Fe (Fm-3m), (110) surface, 8.4 Å film
functional: revPBE
remark: doubtful: it includes the strain energy of another functional's geometry
surface energy per unit area: 3.01 J/m^2
experimental value: Fe (Im-3m): mean surface energy = 2.17 J/m²

VSn2(010) surface (Fddd), thickness t = 9.5 Å
functional: PET-OMat-S (machine-learned potential)
surface energy per unit area: 0.95 J/m^2

Rb2K3Cl5 (C2/m), (010) surface, 8.0 Å film
functional: GGA-PBEsol
surface energy per unit area: 0.20 J/m^2

TlIn(110) surface (Imma), thickness t = 5.6 Å
functional: GGA-PBE
surface energy per unit area: 0.27 J/m^2

YTiSi(100) surface (P4/nmm), thickness t = 10.1 Å
functional: r2SCAN meta-GGA
remark: doubtful: it includes the strain energy of another functional's geometry
surface energy per unit area: 1.67 J/m^2

WSiC2(11-20) surface (P6_3mc), thickness t = 7.8 Å
functional: r2SCAN meta-GGA
remark: doubtful: it includes the strain energy of another functional's geometry
surface energy per unit area: 2.03 J/m^2

ordered Hf0.5Ti0.5Si(100) surface (Pmn2_1), thickness t = 7.4 Å
functional: vdW-DF-cx
remark: doubtful: it includes the strain energy of another functional's geometry
surface energy per unit area: 2.28 J/m^2

Co3Ge2(11-20) surface (P-6m2), thickness t = 5.9 Å
functional: SevenNet-0 (machine-learned potential)
surface energy per unit area: 1.22 J/m^2

GaBP2(11-20) surface (P3m1), thickness t = 3.5 Å
functional: GGA-PBEsol
surface energy per unit area: 0.55 J/m^2

α-wolfram(110) surface, thickness t = 11.2 Å
functional: r2SCAN meta-GGA
remark: doubtful: it includes the strain energy of another functional's geometry
surface energy per unit area: 3.56 J/m^2
experimental value: W (bcc, Im-3m): mean surface energy = 2.8 J/m²

layered hexagonal aluminium nitride(10-10) surface, thickness t = 8.6 Å
functional: PET-OMat-S+D3(BJ) (machine-learned potential)
surface energy per unit area: 2.33 J/m^2

MnWSi2 (Amm2), (010) surface, 6.0 Å film
functional: GGA-PBEsol
remark: doubtful
surface energy per unit area: 2.90 J/m^2

hexagonal NiSe (P63/mmc), (10-10) surface, 12.5 Å film
functional: GGA-PBE
remark: doubtful: it includes the strain energy of another functional's geometry
surface energy per unit area: 0.33 J/m^2

PdCoO2 delafossite(11-20) surface, thickness t = 4.3 Å
functional: CHGNet 0.3.0 (machine-learned potential)
surface energy per unit area: 0.64 J/m^2

C40 tungsten silicide(11-20) surface, thickness t = 3.1 Å
functional: PET-MAD-S 1.6 (machine-learned potential)
surface energy per unit area: 2.21 J/m^2

SnSeS (Imma), (110) surface, 13.3 Å film
functional: PET-MAD-S 1.6 (machine-learned potential)
surface energy per unit area: 0.35 J/m^2